| Compound | Space group | System | Functional | Remark | Result |
|---|---|---|---|---|---|
| niobium | Im-3m, #229 | Cd substituting for Nb at the unstable stacking fault for 1/2[1-11] slip on (110) | r²SCAN | - | cadmium Bader net charge at the nearest site to the fault plane -0.75 e; nearest-neighbour distance of Cd at the site closest to the fault plane 2.887 angstrom; Q_Bader(Cd), far from the fault -0.80 e; shortest bond length of Cd in the bulk-like region away from the fault 2.943 angstrom; defect relaxation volume away from the fault, in the bulk-like region 1.8 Å^3 |
| tantalum | Im-3m, #229 | Cd substituting for Ta at the unstable stacking fault for 1/2[1-11] slip on (110) | r²SCAN | - | cadmium Bader net charge at the nearest site to the fault plane -0.70 e; nearest-neighbour distance of Cd at the site closest to the fault plane 2.894 angstrom; Q_Bader(Cd), far from the fault -0.72 e; shortest bond length of Cd in the bulk-like region away from the fault 2.936 angstrom; defect relaxation volume away from the fault, in the bulk-like region 1.7 Å^3 |
| one Cd atom on substrate-free monolayer 1H-TaS2 with one vacant Ta site | - | at its adsorption site | rev-vdW-DF2 | - | QTAIM charge of Cd 0.70 e; Hirshfeld atomic spin moment, Cd 0.00 μB; spin moment of the whole cell (N↑ − N↓) 0 μB; shortest Cd-S distance 2.67 angstrom; shortest Cd-Ta distance 3.29 angstrom |
| molybdenum | Im-3m, #229 | Cd substituting for Mo at the unstable stacking fault for 1/2[11-1] slip on (112) | r²SCAN | - | cadmium Bader net charge at the nearest site to the fault plane -0.26 e; nearest-neighbour distance of Cd at the site closest to the fault plane 2.752 angstrom; Q_Bader(Cd), far from the fault -0.25 e; shortest bond length of Cd in the bulk-like region away from the fault 2.801 angstrom; defect relaxation volume away from the fault, in the bulk-like region 3.0 Å^3 |
| one Cd atom on substrate-free graphene with a hexagonal six-atom vacancy whose 6 undercoordinated edge atoms are exchanged for O | - | at its adsorption site | r2SCAN+rVV10 | - | QTAIM charge of Cd 0.06 e; Hirshfeld atomic spin moment, Cd 0.00 μB; spin moment of the whole cell (N↑ − N↓) 0 μB; shortest Cd-O distance 3.54 angstrom |
| one Cd interstitial in FSG (SiOF) with 7% F | - | charge +2 e, most stable site in each amorphous cell, cell-averaged | r²SCAN | the glass is a bond-switching model | QTAIM charge of Cd 1.48 e; spin moment of the whole cell (N↑ − N↓) 0 μB |
| zinc telluride | F-43m, #216 | Cd_Zn at the (111) intrinsic stacking fault, charge state 0 | r²SCAN | - | cadmium Bader net charge at the nearest site to the fault plane 0.59 e; nearest-neighbour distance of Cd at the site closest to the fault plane 2.799 angstrom; Q_Bader(Cd), far from the fault 0.58 e; shortest bond length of Cd in the bulk-like region away from the fault 2.794 angstrom; defect relaxation volume away from the fault, in the bulk-like region 12.3 Å^3 |
| copper | Fm-3m, #225 | Cd substituting for Cu at the unstable stacking fault for 1/2[1-10] slip on (110) | r²SCAN | - | cadmium Bader net charge at the nearest site to the fault plane 0.22 e; nearest-neighbour distance of Cd at the site closest to the fault plane 2.454 angstrom; Q_Bader(Cd), far from the fault 0.19 e; shortest bond length of Cd in the bulk-like region away from the fault 2.605 angstrom; defect relaxation volume away from the fault, in the bulk-like region 8.3 Å^3 |
| Cd adatom on free-standing single-layer hexagonal BN with a four-atom vacancy (one N plus its three nearest neighbours) whose 6 rim atoms are singly H-terminated | - | at its adsorption site | r2SCAN+rVV10 | - | QTAIM charge of Cd 0.04 e; Hirshfeld atomic spin moment, Cd 0.00 μB; spin moment of the whole cell (N↑ − N↓) 0 μB; shortest Cd-B distance 3.38 angstrom |
| one Cd atom on defect-free freestanding single-layer 1T-HfSe2 | - | at its adsorption site | r2SCAN+rVV10 | - | QTAIM charge of Cd 0.15 e; Hirshfeld atomic spin moment, Cd 0.00 μB; spin moment of the whole cell (N↑ − N↓) 0 μB; shortest Cd-Se distance 3.35 angstrom |
| BN | F-43m | Cd on B's site at the intrinsic stacking fault on (111), charge -1 | r²SCAN | - | cadmium Bader net charge at the nearest site to the fault plane 1.11 e; nearest-neighbour distance of Cd at the site closest to the fault plane 1.933 angstrom; Q_Bader(Cd), far from the fault 1.08 e; shortest bond length of Cd in the bulk-like region away from the fault 1.938 angstrom |